Computed values

Task: estimate the r²SCAN result for SrNi$_{2}$Pb$_{2}$ intermetallic (I4/mmm).
Answer: density of states within about 0.2 eV of the Fermi energy 0.611 states/eV per atom

Task: estimate the r2SCAN+D3(BJ) result for gold tin antimonide (AuSnSb) (P3m1).
Answer: density of states within about 0.2 eV of the Fermi energy 0.423 states/eV per atom and mean Fermi velocity ⟨v$_{F}$⟩ 11.49 10⁵ m/s

Q: What does HSE06 give for Zr4N2SbS (P-6m2)?
A: The density of states within about 0.2 eV of the Fermi energy is 0.269 states/eV per atom.

Q: What does r2SCAN+SOC give for Cd$_{2}$LaPt intermetallic (Cmcm)?
A: The density of states within about 0.2 eV of the Fermi energy is 0.396 states/eV per atom.

Task: estimate the PBEsol result for Fe$_{4}$ZnGa$_{3}$ intermetallic (R-3m) (under uniaxial strain of -0.8% in the [1-100] direction).
Answer: density of states within about 0.2 eV of the Fermi energy 1.180 states/eV per atom, electron spin polarization in an energy window around E$_{F}$ -74.63 %, maximum local spin moment 1.299 Bohr magnetons, energy relative to the unstrained structure 0.454 meV per atom and axial stress under uniaxial loading (tensile positive) -1.610 GPa

Task: estimate the PBEsol result for platinum boride (PtB) (Cmcm).
Answer: density of states within about 0.2 eV of the Fermi energy 0.328 states/eV per atom and mean Fermi velocity ⟨v$_{F}$⟩ 5.855 10⁵ m/s

Q: What does r²SCAN give for VCo intermetallic (Pm-3m) (under uniaxial strain of +1.5% in the [111] direction)?
A: The density of states within about 0.2 eV of the Fermi energy is 0.517 states/eV per atom, the mean Fermi velocity ⟨v$_{F}$⟩ is 3.069 10⁵ m/s, the electron spin polarization in an energy window around E$_{F}$ is 68.99 %, the maximum local spin moment is 1.556 Bohr magnetons, the orbital moment m$_{orb}$ of the most strongly magnetic element is 0.041 Bohr magnetons and the energy relative to the unstrained structure is 2.428 meV per atom.

Task: estimate the PBEsol result for titanium iridium copper silicide (Ti$_{2}$Ir$_{3}$CuSi$_{4}$) (P-4m2) (using the Zr$_{2}$Ir$_{3}$CuSi$_{4}$ cell parameters).
Answer: density of states within about 0.2 eV of the Fermi energy 0.560 states/eV per atom, elastic constant C$_{11}$ 186.4 GPa, elastic constant C$_{12}$ 110.5 GPa, elastic constant C$_{13}$ 181.4 GPa, elastic constant C$_{33}$ 168.3 GPa and elastic constant C$_{44}$ 36.79 GPa

Q: What does rev-vdW-DF2 give for TiMoSe2Te2 (P3m1) (+0.8% biaxial strain in the (0001) plane) (remark: doubtful: the average over energy may be far from the value at the Fermi level itself, and can even change the other way)?
A: The density of states within about 0.2 eV of the Fermi energy is 0.361 states/eV per atom.

Task: estimate the OFR2 result for AlB$_{3}$As$_{4}$ (R3m) (using the AlB$_{3}$P$_{4}$ cell parameters).
Answer: density of states within about 0.2 eV of the Fermi energy 0.102 states/eV per atom

Task: estimate the HSE12s result for Ti$_{2}$VMo$_{2}$ intermetallic (R-3m).
Answer: density of states within about 0.2 eV of the Fermi energy 0.958 states/eV per atom

Q: What does HSEsol give for manganese cobalt boride (MnCoB$_{2}$) (Pmc2$_{1}$)?
A: The density of states within about 0.2 eV of the Fermi energy is 0.214 states/eV per atom, the electron spin polarization in an energy window around E$_{F}$ is 22.45 % and the maximum local spin moment is 2.938 Bohr magnetons.